Simulation summary

NaTl4Br5 (Immm) was studied in r2SCAN+rVV10, where its mh* (∥ b) equals 0.55 m0, its hole effective mass along a equals 0.72 m0 and its hole effective mass along [001] equals 1.0 m0.
C12H12CdI2N6 (#2) was studied in r2SCAN+rVV10, where its hole effective mass along a equals 0.28 m0 and its m*h (21° off [01−1]) equals 33 m0.
BaGaSiH (#156) was studied in r2SCAN meta-GGA, where its hole effective mass mh* in the (001) plane equals 0.49 m0 and its hole effective mass along [001] equals 1.0 m0.
FeP3O9 (#2) was studied in r2SCAN+U, where its mh at 6° to [001] equals 11 m0 and its m*h (7° off [110]) equals 21 m0.
Cs3AlTe3 (#14) was studied in r2SCAN+rVV10, where its mh at 3° to [001] equals 3.3 m0, its mh* (∥ b) equals 12 m0 and its hole mass 3° off the bc-plane normal equals 12 m0.
Ba2CaCuMo2F14 (#15) was studied in r2SCAN+U, where its mh* (∥ b) equals 43 m0 and its hole effective mass along a equals 48 m0.
Rb2Cd3O4 (#15) was studied in r2SCAN meta-GGA, where its hole mass 2° off the bc-plane normal equals 1.9 m0, its mh* (∥ b) equals 3.3 m0 and its mh at 2° to [001] equals 5.5 m0.
Sc3InS6 (R3) was studied in r2SCAN meta-GGA, where its hole effective mass mh* in the (001) plane equals 1.3 m0 and its hole effective mass along [001] equals 0.58 m0.
Mg3VN3 (Cmcm) was studied in r2SCAN meta-GGA, where its hole effective mass along [001] equals 0.14 m0, its hole effective mass along a equals 16 m0 and its mh* (∥ b) equals 17 m0.
Within r2SCAN meta-GGA, Tm2Cu2O5 (#33) is found to have a hole effective mass along [001] of 9.5 m0, a hole effective mass along a of 11 m0 and a mh* (∥ b) of 18 m0.
Within r2SCAN+rVV10, BaCuScTe3 (P21/m) is found to have a mh* (∥ b) of 0.25 m0, a m*h (12° off [101]) of 0.90 m0 and a m*h (8° off [10−1]) of 3.6 m0.
Within r2SCAN+rVV10, C15H10O2 (P-1) is found to have a m*h (10° off [110]) of 7.8 m0 and a m*h (13° off [1−10]) of 33 m0.
CsNdNb2O7 (Pmc21) was studied in r2SCAN meta-GGA, where its hole effective mass along [001] equals 5.4 m0, its hole effective mass along a equals 6.9 m0 and its mh* (∥ b) equals 14 m0.
CaGeTe2 (Pm) was studied in r2SCAN+rVV10, where its hole mass 2° off the bc-plane normal equals 0.29 m0, its mh* (∥ b) equals 0.43 m0 and its mh at 2° to [001] equals 5.8 m0.
Within r2SCAN meta-GGA, Ca3F7 (#12) is found to have a m*h (17° off [101]) of 3.2 m0, a mh* (∥ b) of 4.0 m0 and a m*h (5° off [10−1]) of 14 m0.
Within r2SCAN+rVV10, RbCaScCl6 (P-31c) is found to have a hole effective mass mh* in the (001) plane of 17 m0 and a hole effective mass along [001] of 11 m0.
Within r2SCAN meta-GGA, K2Cu2HfS4 (C2/m) is found to have a mh* (∥ b) of 0.38 m0 and a hole effective mass along a of 1.4 m0.
Bi3AlS6 (#36) was studied in r2SCAN+rVV10, where its hole effective mass along [001] equals 0.88 m0, its hole effective mass along a equals 1.6 m0 and its mh* (∥ b) equals 4.0 m0.
Within r2SCAN+rVV10, MgHg2CdSe4 (#121) is found to have a hole effective mass mh* in the (001) plane of 0.74 m0 and a hole effective mass along [001] of 0.83 m0.
Within r2SCAN+rVV10, Na2CaGeCl6 (R3) is found to have a hole effective mass mh* in the (001) plane of 4.3 m0 and a hole effective mass along [001] of 6.7 m0.
Within r2SCAN+U+rVV10, Tl2MnAuBr6 (#1) is found to have a m*h (5° off [110]) of 0.98 m0, a m*h (7° off [01−1]) of 1.4 m0 and a m*h (13° off [10−1]) of 4.5 m0.
MgSiO3 (Pna21) was studied in r2SCAN meta-GGA, where its hole effective mass along a equals 3.7 m0, its hole effective mass along [001] equals 6.8 m0 and its mh* (∥ b) equals 15 m0.
C2H4N4O3S (#14) was studied in r2SCAN+rVV10, where its hole effective mass at 8° from the c* axis equals 1.7 m0, its mh* (∥ b) equals 5.1 m0 and its hole mass 8° off the a-axis equals 7.2 m0.
PbGa2NpCl8 (#10) was studied in r2SCAN+rVV10, where its mh at 3° to [001] equals 3.0 m0, its hole mass 3° off the bc-plane normal equals 8.5 m0 and its mh* (∥ b) equals 13 m0.
AmTi2O6 (#12) was studied in r2SCAN meta-GGA, where its hole effective mass at 23° from the c* axis equals 5.4 m0, its mh* (∥ b) equals 6.5 m0 and its hole effective mass along [10−1] equals 21 m0.
NaRhF4 (#14) was studied in r2SCAN meta-GGA, where its hole effective mass along [001] equals 5.0 m0, its mh* (∥ b) equals 17 m0 and its hole effective mass perpendicular to the bc plane equals 28 m0.
Within r2SCAN+rVV10, Ba4US6 (#167) is found to have a hole effective mass mh* in the (001) plane of 22 m0 and a hole effective mass along [001] of 37 m0.
C2Cl6 (#62) was studied in r2SCAN+rVV10, where its mh* (∥ b) equals 1.3 m0, its hole effective mass along [001] equals 7.4 m0 and its hole effective mass along a equals 11 m0.
Within r2SCAN+rVV10, La2ZnSe4 (#11) is found to have a mh* (∥ b) of 0.21 m0, a hole effective mass along a of 2.2 m0 and a hole effective mass perpendicular to the ab plane of 2.3 m0.
Within r2SCAN meta-GGA, Cs3LaU2O9 (#164) is found to have a hole effective mass mh* in the (001) plane of 1.2 m0 and a hole effective mass along [001] of 1.2 m0.
Within r2SCAN meta-GGA, Ba2SiO2S2 (#11) is found to have a mh* (∥ b) of 0.55 m0, a mh at 9° to [001] of 6.2 m0 and a hole mass 9° off the bc-plane normal of 11 m0.
Cm4Se7S (P1) was studied in r2SCAN meta-GGA, where its effective mass of holes at 3° to the b-axis equals 0.12 m0, its hole mass 3° off the bc-plane normal equals 0.26 m0 and its hole effective mass along [001] equals 21 m0.